DFT results

r2SCAN on r2SCAN+rVV10 geometries predicts that an isolated slab with 6 metal-atom layers built from bulk ferroelectric Pca21 Hf₀.₅Zr₀.₅O₂ in the (001) orientation (polar axis along c, alternating Hf and Zr planes, 2 H₂O adsorbed on each surface and 1 H⁺ transferred from the positive to the negative surface per 26 Å² cell) (remark: not checked against measurements; rough, as the bare film leaves this phase) has a cumulative H₂O adsorption energy per cell on the initially bare film (negative if energetically favoured) of -6.029 eV. PBEsol on r2SCAN+rVV10 geometries predicts that an isolated slab with 6 metal-atom layers built from bulk ferroelectric Pca21 ZrO₂ in the (001) orientation (polar axis ∥ c, 1×2 cell (53 Å²), OH⁻ adsorption on the (+) face and H⁺ adsorption on the (−) face, 1 each per cell) (remark: not checked against measurements; includes the effect of the field from its faces' net charge; rough, as the bare film leaves this phase) has a ΔE_rxn per pair of charges added to the faces (clean-slab reference, H₂O consumed, exothermic if negative) of -1.381 eV. one-shot HSE06 on r2SCAN+rVV10 orbitals and geometries predicts that an isolated slab with 8 metal-atom layers built from bulk ferroelectric Pca21 HfO₂ in the (011) orientation (c-axis polarization, 37 Å² cell, 3 H₂O added to each surface, 1 H⁺ relocated from the positively poled to the negatively poled surface) (remark: not checked against measurements; rough, as the bare film leaves this phase) has a cumulative H₂O adsorption energy per cell on the initially bare film (negative if energetically favoured) of -6.489 eV.